Relaxed structures from a DFT study of these cases:
- an O vacancy with added F near the interface of amorphous SiO2 on β-Ga2O3(-201)
- an O vacancy near the interface of amorphous SiO2 on β-Ga2O3(-201)

They can include metastable forms and reference structures, such as a clean host or a free molecule. Learned potentials proposed many of the starting structures, and made any amorphous part.

A periodic cell (FGa60O156Si33, charge +1), relaxed in r2SCAN:
250
Lattice="10.5862 0 0 0.3246 10.5813 0 0 0 27.0751" pbc="T T T"
Ga 4.126 6.822 0.289
Ga 8.025 0.575 0.373
Ga 10.301 2.863 0.601
Ga 1.795 4.739 0.653
O 9.816 1.083 0.835
O 3.548 5.145 0.832
O 5.854 7.15 0.891
O 8.082 9.375 0.895
O 8.99 6.488 1.03
O 1.458 3.012 1.112
O 2.099 0.312 1.22
Ga 6.408 8.815 1.298
O 10.781 8.865 1.253
O 6.987 1.604 1.447
O 6.334 4.447 1.447
O 3.075 7.982 1.385
O 4.157 2.358 1.472
O 5.177 10.091 1.532
O 9.121 3.803 1.59
O 0.876 5.948 1.659
Ga 4.591 4.073 2.193
Ga 0.187 0.058 2.259
Ga 5.349 1.192 2.348
Ga 7.48 3.215 2.309
Ga 6.624 6.079 2.305
Ga 9.069 8.447 2.269
Ga 2.51 2.074 2.386
Ga 1.506 7.519 2.402
Ga 3.561 9.586 2.411
Ga 9.737 5.427 2.498
O 7.241 7.97 2.966
O 0.832 1.494 3.31
O 1.735 9.291 3.307
O 9.555 10.042 3.271
O 3.024 3.645 3.411
O 7.993 5.278 3.433
O 5.119 5.654 3.378
O 10.095 7.251 3.37
O 3.522 0.727 3.456
O 5.82 2.863 3.457
O 6.382 0.086 3.686
O 8.551 2.262 3.713
O 0.17 4.366 3.726
O 4.58 8.523 3.692
O 2.351 6.513 3.772
Ga 8.056 0.579 4.189
Ga 10.275 2.663 4.163
Ga 1.884 4.796 4.223
Ga 4.076 6.849 4.243
Ga 6.252 9.001 4.25
Ga 5.596 3.113 5.244
Ga 9.99 7.26 5.227
Ga 1.558 9.396 5.185
Ga 3.396 0.931 5.288
Ga 7.808 5.187 5.266
O 1.062 7.746 5.83
O 3.22 9.82 5.818
O 5.074 1.454 5.876
O 7.286 3.538 5.9
O 9.493 5.609 5.876
O 8.768 8.463 5.859
O 0.076 0.044 5.965
O 10.134 2.793 6.049
O 6.587 6.378 5.968
O 7.833 0.701 6.124
O 2.265 2.136 6.087
O 4.446 4.264 6.087
O 1.695 4.91 6.094
O 3.862 7.027 6.092
O 6.084 9.158 6.101
Ga 5.975 0.3 6.998
Ga 8.42 2.451 6.969
Ga 7.263 7.808 7.035
Ga 9.498 9.969 6.962
Ga 0.722 1.551 7.094
Ga 2.892 3.674 7.107
Ga 10.533 4.55 7.118
Ga 5.051 5.807 7.09
Ga 2.086 6.661 7.083
Ga 4.216 8.778 7.101
O 4.723 10.4 8.012
O 9.477 1.213 8.066
O 3.288 5.41 8.125
O 0.56 6.065 8.149
O 5.479 7.56 8.056
O 2.728 8.163 8.14
O 8.069 9.262 8.061
O 1.114 3.309 8.156
O 8.969 3.889 8.166
O 8.312 6.708 8.236
O 10.544 8.887 8.177
F 6.7 2.145 8.251
O 6.097 4.775 8.341
O 1.675 0.491 8.355
O 3.908 2.619 8.386
O 7.216 10.293 8.569
Ga 9.948 7.287 8.836
Ga 7.811 5.096 8.922
Ga 1.566 9.369 8.888
Ga 3.348 0.953 9.011
Ga 5.418 3.279 9.111
Ga 9.344 1.369 9.916
Ga 5.255 7.72 9.909
Ga 0.955 3.456 10.035
Ga 3.084 5.596 9.975
O 6.99 8.07 10.361
Ga 7.45 9.835 10.445
O 9.224 10.258 10.383
O 4.79 6.02 10.466
O 0.405 1.807 10.583
O 2.63 3.931 10.615
O 9.797 7.349 10.693
O 4.213 8.984 10.68
O 1.337 9.46 10.718
O 3.152 1.2 10.824
O 7.644 5.2 10.792
O 1.995 6.837 10.762
O 5.54 3.308 10.929
O 10.347 4.617 10.904
O 5.952 0.463 11.064
O 8.303 2.305 11.273
Ga 7.949 7.046 11.609
Ga 10.229 9.197 11.634
Ga 0.474 6.22 11.697
Ga 2.725 8.428 11.723
Ga 1.47 0.741 11.912
Ga 5.656 5.009 11.857
Ga 8.775 4.148 11.953
Ga 3.494 2.887 12.079
Ga 4.642 10.55 12.077
Ga 6.369 1.96 12.195
O 8.488 8.803 12.332
O 6.349 6.526 12.649
O 10.371 0.195 12.669
O 2.922 10.047 12.716
O 0.612 7.893 12.849
Ga 9.117 1.443 12.937
O 4.672 1.691 12.928
O 1.873 2.357 12.935
O 4.14 4.512 12.898
O 8.945 6.003 12.947
O 1.392 5.199 13.01
O 3.628 7.342 12.995
O 6.924 3.677 13.213
O 5.679 9.439 13.282
O 7.483 0.797 13.441
O 9.652 3.153 13.35
Ga 3.035 5.781 13.67
Ga 5.35 7.686 13.727
Ga 7.465 9.563 13.652
Ga 0.806 3.594 13.758
Si 8.41 6.584 14.448
Si 0.541 7.899 14.486
O 7.417 7.884 14.54
Si 6.957 3.875 14.877
O 1.67 6.865 15.042
O 0.857 9.392 14.96
O 9.781 7.21 15.082
O 7.769 5.269 15.167
O 4.808 7.234 15.394
O 5.47 3.985 15.537
O 0.7 4.232 15.467
O 9.229 0.384 15.626
O 7.644 2.571 15.559
O 3.114 5.172 15.698
Si 1.483 5.519 15.988
Si 0.461 10.447 16.117
O 1.107 1.157 16.308
Si 8.081 1.265 16.406
O 3.192 2.791 16.421
Si 4.143 4.089 16.437
Si 4.824 8.031 16.764
O 3.877 9.373 16.837
O 6.824 0.347 16.873
O 6.353 8.479 17.139
Si 2.084 2.011 17.311
O 0.923 6.001 17.389
O 0.491 9.544 17.445
O 8.882 1.705 17.726
O 4.439 4.554 17.963
O 4.209 7.128 17.978
Si 6.727 9.793 17.998
O 2.99 1.058 18.221
O 8.08 4.145 18.161
O 1.265 2.968 18.337
Si 3.785 10.113 18.293
O 9.102 6.444 18.693
Si 4.835 5.904 18.814
O 6.437 6.122 18.781
Si 10.721 6.299 18.779
O 5.34 10.133 18.822
Si 8.418 2.732 18.867
Si 0.975 9.218 18.958
O 7.981 9.538 19.001
Si 7.866 5.467 19.081
O 2.568 9.437 19.148
O 0.708 7.679 19.339
O 7.038 2.21 19.548
Si 0.584 3.46 19.739
O 0.499 5.072 19.744
O 10.536 10.129 19.837
O 9.679 2.841 19.866
O 4.276 5.909 20.33
Si 8.986 9.812 20.257
O 7.858 4.974 20.618
Si 6.915 1.563 21.042
O 8.081 0.464 21.099
O 1.371 3.073 21.072
O 5.467 0.885 21.266
O 9.085 8.567 21.292
O 3.297 10.296 21.715
Si 4.37 5.599 21.936
Si 7.274 4.356 22.004
O 7.301 2.739 22.076
Si 4.118 0.83 22.155
O 3.526 2.313 22.164
O 5.711 4.728 22.161
Si 2.32 3.35 22.345
O 3.007 4.812 22.347
O 0.875 8.797 22.524
Si 9.813 8.668 22.746
Si 2.153 9.785 22.81
O 4.507 6.89 22.91
O 8.259 4.93 23.137
O 1.172 0.589 23.297
O 9.275 10.022 23.48
O 9.309 7.36 23.562
O 4.539 0.525 23.688
O 1.467 3.1 23.73
O 3.056 9.198 24.014
Si 8.265 6.223 24.105
O 6.729 6.638 24.254
Si 0.923 1.722 24.395
Si 5.22 7.185 24.367
O 5.529 8.766 24.636
Si 4.402 9.895 24.631
O 9.932 1.605 24.767
Si 9.002 0.24 24.882
O 8.732 5.775 25.572
O 4.279 6.675 25.567
O 7.685 0.71 25.664
O 1.677 1.411 25.816
O 9.937 9.679 25.888
O 4.095 10.455 26.123
O 0.248 7.203 26.29
O 1.817 9.352 26.332
Si 2.271 0.149 26.659
O 0.142 4.597 26.685
Si 9.801 6.008 26.73
Si 0.38 8.757 26.671

A periodic cell (FGa60O156Si33, net moment 1 μB), relaxed in r2SCAN:
250
Lattice="10.5862 0 0 0.3246 10.5813 0 0 0 27.0751" pbc="T T T"
Ga 4.096 6.821 0.312
Ga 7.987 0.584 0.357
Ga 10.254 2.886 0.629
Ga 1.761 4.749 0.68
O 9.776 1.101 0.813
O 3.514 5.146 0.842
O 5.819 7.158 0.906
O 8.042 9.38 0.862
O 8.983 6.551 1.035
O 1.417 3.017 1.111
O 2.06 0.319 1.2
O 10.771 8.889 1.228
Ga 6.375 8.826 1.32
O 6.926 1.631 1.382
O 3.023 7.986 1.373
O 4.107 2.359 1.456
O 9.053 3.866 1.541
O 6.285 4.466 1.455
O 5.122 10.091 1.501
O 0.83 5.971 1.662
Ga 0.152 0.058 2.25
Ga 4.557 4.062 2.217
Ga 9.041 8.434 2.221
Ga 5.309 1.192 2.323
Ga 7.435 3.221 2.288
Ga 6.575 6.089 2.338
Ga 2.469 2.07 2.385
Ga 1.47 7.528 2.433
Ga 3.521 9.583 2.41
Ga 9.689 5.45 2.527
O 7.209 7.98 2.963
O 9.528 10.026 3.227
O 0.795 1.489 3.294
O 1.707 9.293 3.319
O 3.469 0.712 3.434
O 5.77 2.845 3.436
O 2.986 3.642 3.402
O 7.958 5.308 3.437
O 5.077 5.653 3.402
O 10.068 7.292 3.378
O 6.368 0.065 3.6
O 8.538 2.245 3.599
O 0.147 4.345 3.684
O 4.54 8.511 3.671
O 2.323 6.508 3.78
Ga 8.039 0.575 4.136
Ga 10.23 2.652 4.162
Ga 1.848 4.79 4.22
Ga 6.2 9.02 4.25
Ga 4.043 6.849 4.277
Ga 9.941 7.35 5.245
Ga 1.536 9.408 5.216
Ga 3.371 0.91 5.275
Ga 5.583 3.033 5.254
Ga 7.795 5.2 5.296
O 5.06 1.345 5.796
O 7.281 3.514 5.787
O 9.504 5.668 5.779
O 1.036 7.758 5.848
O 3.209 9.808 5.844
O 0.051 0.007 6.025
O 7.891 0.669 5.999
O 10.123 2.774 6.013
O 8.721 8.488 6.007
O 2.258 2.11 6.112
O 4.447 4.204 6.112
O 1.701 4.895 6.084
O 6.59 6.371 6.051
O 3.852 6.994 6.124
O 6.009 9.116 6.077
Ga 6.058 0.296 7.043
Ga 8.28 2.452 7.037
Ga 10.54 4.564 6.998
Ga 9.37 10.045 7.041
Ga 0.656 1.556 7.085
Ga 2.905 3.625 7.143
Ga 5.077 5.73 7.132
Ga 2.086 6.652 7.084
Ga 7.212 7.871 7.124
Ga 4.22 8.758 7.112
O 8.962 4.087 7.869
O 6.645 1.824 7.962
O 9.453 1.234 8.077
O 1.096 3.317 8.147
O 3.273 5.381 8.127
O 0.542 6.076 8.11
O 5.433 7.518 8.109
O 2.67 8.186 8.135
O 7.595 9.645 8.07
O 4.834 10.304 8.121
O 1.664 0.489 8.341
O 10.374 8.941 8.273
O 6.097 4.681 8.388
O 8.215 6.772 8.361
O 3.919 2.588 8.457
Ga 9.919 7.245 8.816
Ga 1.475 9.389 8.839
Ga 3.357 0.908 8.943
Ga 5.661 2.988 9.011
Ga 7.819 5.026 8.955
F 7.914 2.953 9.612
Ga 7.421 9.819 9.925
Ga 9.142 1.496 9.959
Ga 0.9 3.453 10.004
Ga 3.112 5.474 9.969
Ga 5.252 7.658 9.956
O 6.948 8.121 10.45
O 9.116 10.321 10.398
O 4.77 5.982 10.52
O 0.288 1.823 10.552
O 2.59 3.843 10.637
O 1.974 6.716 10.742
O 9.806 7.325 10.69
O 4.155 8.915 10.721
O 1.312 9.443 10.708
O 6.001 0.4 10.83
O 3.084 1.036 10.812
O 5.525 3.213 10.905
O 7.645 5.207 10.857
O 10.293 4.552 10.964
Ga 7.964 7.032 11.61
Ga 10.168 9.221 11.583
O 8.301 2.172 11.681
Ga 0.427 6.165 11.708
Ga 2.623 8.282 11.667
Ga 1.35 0.819 11.818
Ga 5.735 4.93 11.817
Ga 4.76 10.445 11.885
Ga 3.568 2.822 12.03
Ga 6.441 1.85 12.098
Ga 8.735 4.083 12.103
O 8.628 8.658 12.472
O 2.905 10.052 12.616
O 10.371 0.171 12.678
O 6.345 6.487 12.652
O 4.737 1.553 12.809
O 0.718 7.883 12.82
O 1.923 2.308 12.918
O 4.179 4.442 12.885
O 1.394 5.164 13.024
O 8.982 5.963 12.986
O 3.587 7.332 13.009
Ga 9.111 1.36 13.215
O 5.672 9.372 13.177
O 6.95 3.747 13.259
O 9.706 3.102 13.517
O 7.437 0.69 13.601
Ga 3.061 5.713 13.602
Ga 7.458 9.479 13.6
Ga 5.347 7.638 13.7
Ga 0.863 3.545 13.78
Si 8.433 6.606 14.452
Si 0.584 7.915 14.454
O 7.369 7.846 14.562
Si 7.004 3.927 14.904
O 0.944 9.412 14.939
O 1.67 6.867 15.052
O 9.788 7.308 15.051
O 7.84 5.296 15.232
O 4.791 7.28 15.388
O 0.799 4.196 15.497
O 9.325 0.469 15.583
O 7.671 2.6 15.577
O 5.523 4.037 15.578
O 3.165 5.201 15.703
Si 1.529 5.524 15.984
Si 0.537 10.471 16.091
O 1.201 1.164 16.298
Si 8.125 1.284 16.386
O 3.264 2.812 16.437
Si 4.186 4.132 16.454
Si 4.843 8.063 16.755
O 3.908 9.416 16.835
O 6.894 0.341 16.864
O 6.376 8.492 17.133
Si 2.143 2.042 17.313
O 0.949 5.996 17.386
O 0.511 9.579 17.426
O 8.921 1.715 17.718
O 4.457 4.594 17.988
O 4.24 7.17 17.987
Si 6.767 9.802 17.986
O 3.038 1.095 18.246
O 8.103 4.16 18.167
O 1.299 2.989 18.326
Si 3.822 10.146 18.295
O 9.132 6.453 18.7
Si 4.86 5.946 18.827
O 6.465 6.146 18.798
Si 10.753 6.309 18.771
O 5.383 10.156 18.814
Si 8.451 2.742 18.855
Si 0.999 9.241 18.938
O 8.011 9.534 18.996
Si 7.893 5.482 19.088
O 2.591 9.467 19.132
O 0.739 7.699 19.312
O 7.071 2.218 19.536
Si 0.619 3.477 19.729
O 0.533 5.09 19.749
O 10.559 10.142 19.826
O 9.713 2.857 19.855
O 4.298 5.958 20.341
Si 9.011 9.818 20.252
O 7.888 4.988 20.627
Si 6.935 1.575 21.03
O 8.094 0.468 21.088
O 1.414 3.076 21.052
O 5.478 0.914 21.246
O 9.114 8.57 21.281
O 3.312 10.315 21.704
Si 4.386 5.62 21.943
Si 7.293 4.369 22.008
O 7.32 2.75 22.065
Si 4.14 0.838 22.153
O 3.547 2.321 22.198
O 5.728 4.742 22.151
Si 2.337 3.359 22.345
O 3.025 4.821 22.337
O 0.89 8.81 22.52
Si 9.828 8.673 22.743
Si 2.168 9.802 22.804
O 4.516 6.899 22.928
O 8.266 4.936 23.154
O 1.191 0.608 23.284
O 9.276 10.026 23.462
O 9.318 7.362 23.55
O 4.588 0.505 23.668
O 1.457 3.119 23.711
O 3.078 9.208 23.995
Si 8.273 6.236 24.119
O 6.734 6.652 24.245
Si 0.915 1.739 24.383
Si 5.222 7.187 24.394
Si 4.414 9.906 24.635
O 9.921 1.613 24.723
O 5.528 8.766 24.678
Si 8.998 0.247 24.867
O 7.676 0.714 25.635
O 8.729 5.809 25.589
O 4.28 6.663 25.581
O 1.662 1.437 25.802
O 9.939 9.689 25.864
O 4.082 10.504 26.101
O 0.252 7.222 26.278
O 1.816 9.375 26.292
Si 2.256 0.174 26.648
O 10.716 4.623 26.686
Si 0.386 8.775 26.658
Si 9.805 6.038 26.751

A periodic cell (FGa60O156Si33, net moment 1 μB), relaxed in r2SCAN:
250
Lattice="10.5862 0 0 0.3246 10.5813 0 0 0 27.0751" pbc="T T T"
Ga 4.098 6.826 0.299
Ga 7.999 0.586 0.36
Ga 10.266 2.885 0.625
Ga 1.768 4.753 0.681
O 9.787 1.102 0.821
O 3.521 5.152 0.84
O 5.825 7.162 0.888
O 8.053 9.383 0.865
O 8.986 6.548 1.035
O 1.426 3.022 1.118
O 2.071 0.322 1.208
O 10.775 8.883 1.236
Ga 6.382 8.829 1.298
O 6.941 1.629 1.394
O 6.296 4.465 1.446
O 3.033 7.989 1.37
O 4.117 2.365 1.462
O 9.07 3.862 1.549
O 5.135 10.096 1.504
O 0.837 5.975 1.666
Ga 4.564 4.071 2.21
Ga 9.05 8.43 2.226
Ga 0.164 0.059 2.254
Ga 5.319 1.197 2.327
Ga 7.447 3.225 2.288
Ga 6.585 6.093 2.316
Ga 2.48 2.078 2.393
Ga 1.484 7.53 2.43
Ga 3.53 9.588 2.408
Ga 9.702 5.454 2.525
O 7.215 7.978 2.948
O 9.536 10.026 3.228
O 0.804 1.496 3.3
O 1.716 9.295 3.316
O 3.49 0.723 3.446
O 5.786 2.856 3.437
O 2.992 3.653 3.404
O 7.965 5.313 3.427
O 5.091 5.658 3.389
O 10.06 7.28 3.397
O 6.373 0.071 3.61
O 8.548 2.251 3.614
O 0.148 4.36 3.703
O 4.547 8.51 3.659
O 2.332 6.508 3.777
Ga 8.049 0.575 4.129
Ga 10.242 2.662 4.164
Ga 1.854 4.795 4.234
Ga 6.21 9.01 4.226
Ga 4.053 6.85 4.269
Ga 5.595 3.072 5.246
Ga 1.543 9.404 5.215
Ga 3.383 0.92 5.289
Ga 7.786 5.229 5.273
Ga 9.94 7.325 5.269
O 5.094 1.37 5.804
O 7.305 3.541 5.786
O 9.482 5.648 5.849
O 1.037 7.752 5.841
O 3.223 9.81 5.828
O 0.058 0.019 5.997
O 7.896 0.681 5.999
O 10.114 2.794 6.028
O 6.58 6.391 6.024
O 8.72 8.493 6
O 2.254 2.126 6.087
O 4.445 4.225 6.096
O 1.685 4.899 6.096
O 3.848 7.006 6.11
O 6.021 9.111 6.052
Ga 6.06 0.222 7.002
Ga 8.36 2.457 6.96
Ga 9.393 10.038 7.036
Ga 0.687 1.542 7.095
Ga 2.887 3.649 7.134
Ga 10.519 4.551 7.083
Ga 5.057 5.764 7.116
Ga 2.078 6.65 7.086
Ga 7.209 7.879 7.115
Ga 4.202 8.763 7.126
O 6.499 1.966 7.765
O 9.476 1.208 8.046
O 8.957 3.972 8.059
O 3.276 5.398 8.125
O 0.537 6.072 8.125
O 5.443 7.531 8.094
O 2.661 8.182 8.116
O 7.595 9.693 8.076
O 4.837 10.328 8.079
O 1.093 3.304 8.154
O 10.394 8.934 8.247
O 1.699 0.467 8.316
O 6.107 4.705 8.348
O 8.244 6.781 8.307
O 3.898 2.6 8.406
Ga 9.933 7.261 8.838
Ga 7.801 5.094 8.941
Ga 1.488 9.383 8.865
Ga 3.375 0.914 8.974
Ga 5.547 3.1 9.043
F 7.565 2.289 9.453
Ga 9.232 1.4 9.954
Ga 0.93 3.413 10.045
Ga 3.105 5.524 9.985
Ga 5.256 7.654 9.966
Ga 7.411 9.809 9.965
O 6.984 8.075 10.396
O 9.13 10.264 10.397
O 4.805 5.953 10.484
O 0.349 1.766 10.556
O 2.609 3.878 10.62
O 9.802 7.293 10.691
O 4.167 8.916 10.667
O 1.29 9.427 10.697
O 5.972 0.372 10.838
O 3.138 1.139 10.786
O 7.658 5.156 10.817
O 1.998 6.77 10.757
O 5.522 3.227 10.899
O 10.33 4.548 10.971
O 8.34 2.25 11.575
Ga 7.973 7.022 11.611
Ga 10.192 9.201 11.614
Ga 0.474 6.17 11.702
Ga 2.668 8.375 11.734
Ga 5.725 4.922 11.848
Ga 1.46 0.71 11.897
Ga 3.569 2.801 12.006
Ga 4.65 10.451 11.962
Ga 6.445 1.812 12.055
Ga 8.764 4.109 12.101
O 8.624 8.648 12.459
O 6.359 6.49 12.63
O 10.373 0.166 12.673
O 2.92 10.007 12.682
O 4.759 1.571 12.82
O 0.688 7.867 12.831
O 1.931 2.311 12.912
O 4.181 4.424 12.882
O 1.405 5.161 13.032
O 8.964 5.951 12.98
O 3.633 7.289 12.987
Ga 9.136 1.388 13.132
O 6.955 3.744 13.237
O 5.689 9.366 13.173
O 7.465 0.709 13.493
O 9.708 3.108 13.508
Ga 3.075 5.701 13.605
Ga 7.465 9.489 13.576
Ga 5.357 7.641 13.704
Ga 0.877 3.535 13.777
Si 8.421 6.591 14.455
Si 0.569 7.898 14.464
O 7.378 7.848 14.555
Si 6.989 3.908 14.886
O 0.891 9.393 14.955
O 1.675 6.868 15.056
O 9.786 7.256 15.062
O 7.816 5.282 15.225
O 4.807 7.263 15.393
O 0.791 4.193 15.494
O 9.286 0.441 15.598
O 7.654 2.581 15.559
O 5.508 4.013 15.562
O 3.16 5.191 15.699
Si 1.525 5.52 15.979
Si 0.506 10.461 16.095
O 1.164 1.163 16.294
Si 8.107 1.279 16.39
O 3.246 2.802 16.437
Si 4.177 4.115 16.445
Si 4.839 8.052 16.756
O 3.898 9.4 16.839
O 6.867 0.349 16.876
O 6.368 8.49 17.145
Si 2.118 2.03 17.305
O 0.95 5.989 17.387
O 0.503 9.582 17.441
O 8.906 1.716 17.718
O 4.46 4.579 17.979
O 4.231 7.156 17.985
Si 6.749 9.804 17.994
O 3.008 1.078 18.238
O 8.091 4.157 18.169
O 1.286 2.98 18.329
Si 3.807 10.134 18.295
O 9.126 6.449 18.695
Si 4.854 5.932 18.818
O 6.458 6.143 18.801
Si 10.748 6.303 18.766
O 5.365 10.156 18.822
Si 8.44 2.74 18.858
Si 0.992 9.235 18.945
O 7.997 9.54 19.005
Si 7.886 5.48 19.086
O 2.584 9.453 19.144
O 0.728 7.692 19.317
O 7.062 2.216 19.544
Si 0.607 3.472 19.728
O 0.522 5.085 19.748
O 10.553 10.134 19.841
O 9.701 2.853 19.859
O 4.291 5.939 20.335
Si 9.003 9.817 20.256
O 7.884 4.989 20.628
Si 6.932 1.573 21.037
O 8.093 0.469 21.099
O 1.399 3.077 21.057
O 5.478 0.905 21.259
O 9.1 8.569 21.289
O 3.307 10.31 21.71
Si 4.383 5.614 21.937
Si 7.289 4.368 22.006
O 7.316 2.749 22.071
Si 4.134 0.837 22.154
O 3.54 2.319 22.186
O 5.725 4.74 22.156
Si 2.331 3.358 22.341
O 3.022 4.819 22.342
O 0.885 8.806 22.526
Si 9.821 8.672 22.745
Si 2.162 9.797 22.806
O 4.514 6.898 22.919
O 8.262 4.936 23.153
O 1.186 0.602 23.293
O 9.277 10.026 23.471
O 9.313 7.365 23.56
O 4.571 0.513 23.676
O 1.461 3.115 23.715
O 3.07 9.204 24.002
Si 8.268 6.234 24.118
O 6.73 6.648 24.254
Si 0.918 1.737 24.387
Si 5.218 7.187 24.384
Si 4.408 9.903 24.635
O 9.925 1.615 24.736
O 5.525 8.766 24.67
Si 9 0.25 24.871
O 7.678 0.719 25.642
O 8.729 5.802 25.589
O 4.272 6.666 25.572
O 1.666 1.437 25.809
O 9.937 9.693 25.876
O 4.084 10.494 26.108
O 0.251 7.222 26.279
O 1.815 9.376 26.303
Si 2.26 0.173 26.652
O 10.721 4.624 26.689
Si 9.805 6.037 26.747
Si 0.384 8.775 26.662
